First-principles data

ordered KAgSe₀.₅Te₀.₅ in No. 99 | PET-MAD-S 1.6 (machine-learned potential) (remark: without LO-TO splitting) | highest Γ-point phonon frequency 139 cm⁻¹